Compound & Symmetry & Case & Theory & Remark & Result \\
\hline
Ba2PN3 & P-1 & (001) surface, 12.5 Å film & DFT-r2SCAN & - & calculated min. direct gap 2.155 eV \\
PdPt$_{4}$Ru(110) & P4/mmm & 3.9-Å-thick slab & optB88-vdW & doubtful: it includes the strain energy of another functional's geometry & surface energy per unit area 2.20 J m⁻² \\
ScTiSi & P4/nmm & (001) surface, 7.2 Å film & vdW-DF-cx & - & vacuum work function 2.62 eV \\
CuLa$_{3}$ & Pnma & point defect $\mathrm{K_{La}}$ (15-fold site), 1/24 substitution & DFT-r2SCAN & - & average DOS within approximately ±0.4 eV of the Fermi level 1.188 states/eV per atom \\